First-principles data

La2 N2 S1 (C2/c, no. 15) by HSE06 -> calculated bandgap 1.26 eV
Mn2 O1 Sb2 Sr2 (P63/mmc, no. 194) by r2SCAN+rVV10 with the gap of HSE06, with independent particles -> extinction coefficient k of the film at 365 nm 1.92, Re(ñ) of the film at 365 nm 2.78
barium strontium oxide BaSrO2 (R-3m, no. 166) by r2SCAN -> shear modulus μ 46 GPa, modulus of elasticity in tension 117 GPa
N4 O1 Ti8 (P-4m2, no. 115) by r2SCAN -> volume 11.5 Å^3/atom
ScAuAl2 (Cmcm) by r2SCAN -> bulk elastic modulus 113 GPa
Cr1 Nb1 O14 P4 (P1, no. 1) by r2SCAN+U -> calculated E_g (direct) 2.44 eV
LiTa2Se4 (Pnnm) by r2SCAN+rVV10 -> heat of formation -1.09 eV/atom
strontium nickel germanide Sr2Ni3Ge5 (Ibam, no. 72), (010) facet, NSP calculation by r2SCAN -> surface energy per unit area 0.83 J m⁻²
NaTa2Se4 (Imm2) by r2SCAN -> ρ_calc 7.22 g/cm³, energy relative to the most stable decomposition products 0 meV per atom, energy of cohesion 4.93 eV/atom, DOS at E_F 0.45 per eV per atom
Ge2 Sb2 Se5 (P-3m1, no. 164) by r2SCAN+rVV10 -> calculated bandgap 0.31 eV
Heusler Ni2MnSn (Fm-3m, no. 225) by r2SCAN+DMFT at 600 K with a fixed double counting, paramagnetic, with an assumed rate for phonons (remark: sensitive to the assumed scattering) -> paramagnetic DMFT Seebeck coefficient at 600 K 21 μV K⁻¹
N1 O2 Ti6 (P-31m, no. 162) by anisotropic Eliashberg theory in r2SCAN -> anisotropic Eliashberg T_c (r2SCAN, with any spin-orbit correction) 6.5 K
gallium aluminum phosphide GaAlP2 (P-4m2, no. 115) by DD-RSH-CAM with spin-orbit coupling -> calculated difference between the lowest direct and fundamental band gaps (E_dir − E_g) in DD-RSH-CAM 0.05 eV
Se1 Te4 Zn5 (I-4, no. 82) by G₀W₀@r2SCAN (with r2SCAN's spin-orbit coupling added) -> calculated smallest direct gap from G0W0 with spin-orbit coupling 2.18 eV, calculated minimum direct gap minus fundamental gap from G0W0 with spin-orbit coupling 0.00 eV
lanthanum bismuth oxide LaBiO3 (R3c, no. 161), temperature: 300 by HSE06 -> lattice thermal conductivity along the most conductive direction at 300 K from the Boltzmann transport equation with HSE06 3.02 W m⁻¹ K⁻¹, orientation-averaged phonon thermal conductivity at 300 K excluding phonon-isotope scattering (BTE with the HSE06 hybrid functional) 2.79 W m⁻¹ K⁻¹, relative weight of the four-phonon channel in the scattering of phonons that carry heat, from HSE06-based Boltzmann transport at 300 K 7.7 %, cutoff MFP giving half of the total lattice thermal conductivity at 300 K by the BTE with the HSE06 hybrid functional 22.9 nm, κ_lat (a axis, 300 K, HSE06 BTE) 3.02 W m⁻¹ K⁻¹, BTE-calculated LTC along the b axis at 300 K using HSE06 3.02 W m⁻¹ K⁻¹
YHf2Ru3 (P4/mmm) by PBEsol -> heat of formation -0.61 eV/atom
As1 P1 Si1 Zn1 (I212121, no. 24), temperature: 300, mass of: Si, mass: 72.6 by Boltzmann equation in r2SCAN, with Si's mass set to 72.6 -> relative coherence contribution to the lattice thermal conductivity at 300 K (BTE, r2SCAN, one element's mass changed) 0.41 %, four-phonon contribution to the total scattering rate of heat-carrying phonons at 300 K with one element's mass modified (BTE, r2SCAN) 7.0 %, Λ_50 at 300 K (phonon BTE, r2SCAN, mass of one element changed) 277.8 nm, r2SCAN phonon thermal conductivity in the a direction at 300 K from Boltzmann transport theory with one element's mass artificially altered 22.61 W m⁻¹ K⁻¹, phonon thermal conductivity along the b axis at T = 300 K from r²SCAN Boltzmann transport calculations with the mass of one atomic species modified 23.04 W m⁻¹ K⁻¹, c-axis lattice thermal conductivity at 300 K from the Boltzmann transport equation in r2SCAN with the atomic mass of one element altered 22.79 W m⁻¹ K⁻¹
aluminum selenide Al5Se8 (F-43m, no. 216) by r2SCAN+rVV10, with independent particles -> extinction coefficient k of the film at 193 nm 2.31, Re(ñ) of the film at 193 nm 2.57
Mn-Fe-Al compound Mn4FeAl5 (P4/mmm, no. 123) by r2SCAN+DMFT at 600 K with a fixed double counting -> resistivity change with the assumed scattering rate scaled by 0.1 7 %, paramagnetic-state power factor at 600 K from dynamical mean-field theory 0.0 μW/(cm K²), paramagnetic DMFT electronic thermal conductivity at 600 K 10.2 W m⁻¹ K⁻¹
Na-Pb-Bi compound Na4PbBi3 (Pmma, no. 51), (221) facet by r2SCAN+rVV10 -> surface energy per unit area 0.43 J m⁻²
Cd2Si2As3P (C2) by HSE06 -> calculated bandgap 1.73 eV
orthorhombic ruthenium diboride by r2SCAN -> minimum over directions of the r2SCAN phonon-limited resistivity ρ at 300 K 23.01 uOhm cm, ρ_max/ρ_min over crystal directions in r2SCAN 1.69, ρ_ph(77 K) from Ziman's formula with r2SCAN 2.83 uOhm cm, r2SCAN relative temperature coefficient of the electron-phonon resistivity, d(ln ρ)/dT, at 300 K 0.425 % per K, τ_Drude (300 K, r2SCAN) 13.0 fs, r2SCAN plasma frequency 3.65 eV
1:2 ordered perovskite barium magnesium tantalate, gap: HSE06, wavelength: 589, thickness: 500 by r2SCAN -> calculated E_P at the smallest direct gap 0.15 eV
Ti3Sn (Cmcm) by r2SCAN -> heat of formation -0.34 eV/atom
titanium silicide Ti5Si4 (P41212, no. 92), (210) facet by r2SCAN -> work function φ 4.06 eV
La-Zr-Ir compound LaZrIr (P4/nmm, no. 129) by PBEsol -> shear modulus μ 17 GPa, modulus of elasticity in tension 50 GPa
Zn2TeSe (R3m) by r2SCAN+rVV10 -> ρ_calc 5.55 g/cm³, energy relative to the most stable decomposition products 31 meV per atom, energy of cohesion 2.79 eV/atom
strontium calcium oxide SrCa3O4 (Pm-3m, no. 221) by Boltzmann equation in r2SCAN -> off-diagonal share of the lattice thermal conductivity at 300 K from r2SCAN Boltzmann transport 3.00 %, max/min LTC anisotropy at 300 K (DFT-r2SCAN + BTE) 1.00, lattice contribution to the thermal conductivity along the least conducting axis at 300 K, calculated by solving the BTE with the r²SCAN functional 11.02 W m⁻¹ K⁻¹, average phonon linewidth-to-frequency ratio at 300 K from the Boltzmann transport equation with r2SCAN 2.90 %, BTE-calculated mean phonon thermal conductivity κ_ph at 300 K using the r²SCAN functional 11.02 W m⁻¹ K⁻¹, direction-averaged κ_L (r2SCAN, 300 K, 20 nm grains) 3.8 W m⁻¹ K⁻¹
CuHg2GaSe4 (I-4) by HSE06 -> calculated E_g (direct) 0.49 eV
zirconium carbide Zr10C9 (C2/c, no. 15) by r2SCAN -> net magnetic moment μ 0.00 μ_B/atom
Cd1 Ge1 In2 N4 (I-42m, no. 121) by r2SCAN -> ρ_calc 6.82 g/cm³, energy relative to the most stable decomposition products 12 meV per atom, energy of cohesion 3.69 eV/atom
B20 TcSi by r2SCAN -> relative spread of the superconducting gap over the Fermi surface (r2SCAN, with any SOC correction) 26 %, clean-limit λ_L (r2SCAN, SOC-corrected where applicable) 77 nm, r2SCAN superconducting coherence length in the clean limit, including any spin-orbit correction 86 nm, λ_ep⟨(ħω)²⟩ in r²SCAN, including any correction for spin–orbit coupling 365 meV², Allen-Dynes logarithmic average frequency ω_ln (r2SCAN, any SOC correction included) 21.4 meV